First-principles data

r2SCAN gives YFeGe in I4/mmm a magnetization M of 0.69 Bohr magnetons per atom.
r2SCAN gives PtAg6Au in P4/mmm a density of states at the Fermi level of 0.22 per eV per atom.
HSE06 gives LaMgPbH in P4/nmm, no. 129 a theoretical bandgap energy of 0.00 eV.
r2SCAN gives NiPdCuSn in F-43m, no. 216 a real part of the dielectric constant at a wavelength of 633 nm of -3.3 and a dielectric loss factor ε″ at 633 nm wavelength of 11.